Computed values

| compound | symmetry | case | method | frequency of the lowest Γ-point optical mode (negative values denote imaginary frequencies) [1/cm] |
|---|---|---|---|---|
| PbHgZn2S4 | No. 160 | same cell size and shape as CdHgZn2S4 | HSE06 | -33.11 |